First-principles data

When the recoil ejection of Cu from the surface of initially clean Cu(111) surface with H at a coverage of 4.6 × 10¹⁴ cm⁻² (kick along the outward normal to Cu, 9 Cu-Cu and 2 Cu-H bonds to the surface, 0.91 Å below the highest atom, 0.66 nm² cell at 0 K, one trajectory at 5.359 eV recoil) is calculated with r2SCAN molecular dynamics, the m(Cu) within the atomic spheres at t = 132.06 fs is 0.22 Bohr magnetons and the m(Cu) within the atomic spheres at t = 184.88 fs is 0.30 Bohr magnetons.